Calculated properties

Within r2SCAN meta-GGA, Ta5Ru6In [P2/m] is found to have a Ta 5d PDOS per atom integrated over occupied states of 3.7, an occupied Ta 5d band centre relative to E_F of -3.54 eV, a Ru 4d PDOS per atom integrated over occupied states of 7.3, an occupied Ru 4d band centre relative to E_F of -3.29 eV, an In 5s PDOS per atom integrated over occupied states of 1.0 and an occupied In 5s band centre relative to E_F of -7.40 eV.